Calculated properties

crystal, system, functional, remark, result
C2H5(ads) on Ir(111), supercell area of 1.03 nm², optB88-vdW//rev-vdW-DF2, "a forced packing, past saturation", "adlayer formation energy per adsorbate at 9.7/nm², with gaseous CH4 and H2 as reference states 1.98 eV"
surface-bound (CH3)3CN on the Si-terminated (112) plane of tetragonal-phase WSi2, supercell area of 1.66 nm², RPBE//rev-vdW-DF2, not checked against measurements, "integral formation energy per adsorbate at 0.6 nm⁻² coverage, vs. CH4(g), NH3(g) and H2(g) 3.63 eV; integral formation energy per adsorbate at 1.2 nm⁻² coverage, vs. CH4(g), NH3(g) and H2(g) 3.67 eV; integral formation energy per adsorbate at 1.8 nm⁻² coverage, vs. CH4(g), NH3(g) and H2(g) 3.77 eV; integral formation energy per adsorbate at 2.4 nm⁻² coverage, vs. CH4(g), NH3(g) and H2(g) 3.83 eV; integral formation energy per adsorbate at 4.2 nm⁻² coverage, vs. CH4(g), NH3(g) and H2(g) 4.84 eV"
SiH(ads) on Ru(0001), supercell area of 1.02 nm², r2SCAN+rVV10//rev-vdW-DF2, -, "adlayer formation energy per adsorbate at 1.0/nm², with gaseous SiH4 and H2 as reference states -1.77 eV; adlayer formation energy per adsorbate at 5.9/nm², with gaseous SiH4 and H2 as reference states -1.97 eV; adlayer formation energy per adsorbate at 7.9/nm², with gaseous SiH4 and H2 as reference states -1.93 eV; adlayer formation energy per adsorbate at 9.8/nm², with gaseous SiH4 and H2 as reference states -1.89 eV; adlayer formation energy per adsorbate at 11.8/nm², with gaseous SiH4 and H2 as reference states -1.78 eV; adlayer formation energy per adsorbate at 13.8/nm², with gaseous SiH4 and H2 as reference states -1.50 eV"
"H-adsorbed γ-TiAl(110), Al-terminated", supercell area of 1.37 nm², rev-vdW-DF2, not checked against measurements, "E_form per adsorbate (mean, 0.7 nm⁻², H2(g) reference) -0.57 eV; E_form per adsorbate (mean, 2.2 nm⁻², H2(g) reference) -0.58 eV; E_form per adsorbate (mean, 4.4 nm⁻², H2(g) reference) -0.55 eV; E_form per adsorbate (mean, 6.6 nm⁻², H2(g) reference) -0.50 eV; E_form per adsorbate (mean, 8.8 nm⁻², H2(g) reference) -0.44 eV; E_form per adsorbate (mean, 11.0 nm⁻², H2(g) reference) -0.38 eV"
CHC(ads) on Mo(321), supercell area of 1.11 nm², optB88-vdW//rev-vdW-DF2, -, "adlayer formation energy per adsorbate at 0.9/nm², with gaseous CH4 and H2 as reference states 1.23 eV; adlayer formation energy per adsorbate at 2.7/nm², with gaseous CH4 and H2 as reference states 1.08 eV; adlayer formation energy per adsorbate at 3.6/nm², with gaseous CH4 and H2 as reference states 1.13 eV; adlayer formation energy per adsorbate at 4.5/nm², with gaseous CH4 and H2 as reference states 1.13 eV; adlayer formation energy per adsorbate at 5.4/nm², with gaseous CH4 and H2 as reference states 1.17 eV; adlayer formation energy per adsorbate at 7.2/nm², with gaseous CH4 and H2 as reference states 1.57 eV"
layer of Cl adatoms on Si-terminated ZrSi2(021) (lattice parameters c < a < b), supercell area of 0.92 nm², RPBE//rev-vdW-DF2, not checked against measurements; the surface itself rearranges; lies above a mixture of thinner and denser layers in rev-vdW-DF2, "E_form per adsorbate (mean, 7.6 nm⁻², Cl2(g) reference) -1.68 eV"
adlayer of RuCp on Ru/Si-terminated CsCl-type RuSi(110), supercell area of 0.97 nm², rev-vdW-DF2, not checked against measurements; lies above a mixture of thinner and denser layers in rev-vdW-DF2, "average formation energy per adsorbate with respect to solid Ru, CH4 gas and H2 gas, 2.1 adsorbates/nm² 5.46 eV"
Ni(111) surface with an ethylcyclopentadienyl adlayer, supercell area of 0.85 nm², r2SCAN+rVV10//rev-vdW-DF2, not checked against measurements, "adlayer formation energy per adsorbate at 1.2/nm², with gaseous CH4 and H2 as reference states 5.96 eV; adlayer formation energy per adsorbate at 2.4/nm², with gaseous CH4 and H2 as reference states 6.16 eV; adlayer formation energy per adsorbate at 3.5/nm², with gaseous CH4 and H2 as reference states 6.70 eV"
an adlayer of CN on Al/Co-terminated CoAl(110), 0.91 nm² cell, r2SCAN+rVV10//rev-vdW-DF2, not checked against measurements; at best metastable in rev-vdW-DF2; the energy of spin polarization is rev-vdW-DF2's; the slab's lower magnetic state isn't used, "integral formation energy per adsorbate at 8.8 nm⁻² coverage, vs. CH4(g), NH3(g) and H2(g) 2.41 eV"
an adlayer of Me-amd on Rh(111), "1.57 nm² cell, Me-amd: N,N'-dimethylacetamidinate", RPBE//rev-vdW-DF2, "not checked against measurements; a forced packing, past saturation", "integral formation energy per adsorbate at 4.5 nm⁻² coverage, vs. CH4(g), NH3(g) and H2(g) 7.03 eV"
atomic C adlayer on Al/Ni-terminated NiAl(110), supercell area of 0.94 nm², r2SCAN+rVV10//rev-vdW-DF2, not checked against measurements; the surface itself rearranges; lies above a mixture of thinner and denser layers in rev-vdW-DF2, "adlayer formation energy per adsorbate at 5.3/nm², with gaseous CH4 and H2 as reference states 2.73 eV"
an adlayer of CH3O on Si-terminated CoSi2(111), 1.12 nm² cell, RPBE//rev-vdW-DF2, "not checked against measurements; the surface itself rearranges; at best metastable in rev-vdW-DF2; may be far too high, as forms that rebuild the surface were set aside", "integral formation energy per adsorbate at 13.5 nm⁻² coverage, vs. CH4(g), H2O(g) and H2(g) 2.22 eV"
an adlayer of N(CH3)2 on Si/Ti-terminated Ti5Si3(0001), 1.44 nm² cell, RPBE//rev-vdW-DF2, not checked against measurements; its magnetic state may differ from rev-vdW-DF2's, "integral formation energy per adsorbate at 4.2 nm⁻² coverage, vs. CH4(g), NH3(g) and H2(g) 2.08 eV"
overlayer of C atoms on hexagonal MoSi2(10-11) (Si termination), supercell area of 1.07 nm², rev-vdW-DF2, not checked against measurements, "adlayer formation energy per adsorbate at 0.9/nm², with gaseous CH4 and H2 as reference states 1.57 eV"
layer of C adatoms on the N-terminated ε-TaN(10-11) surface, supercell area of 1.12 nm², rev-vdW-DF2, not checked against measurements; the surface itself rearranges; lies above a mixture of thinner and denser layers in rev-vdW-DF2, "adlayer formation energy per adsorbate at 7.1/nm², with gaseous CH4 and H2 as reference states 2.78 eV"
an adlayer of CN on Ni/Si-terminated NiSi(111), 1.16 nm² cell, RPBE//rev-vdW-DF2, not checked against measurements; the surface itself rearranges, "integral formation energy per adsorbate at 8.6 nm⁻² coverage, vs. CH4(g), NH3(g) and H2(g) 3.17 eV; integral formation energy per adsorbate at 10.4 nm⁻² coverage, vs. CH4(g), NH3(g) and H2(g) 3.44 eV"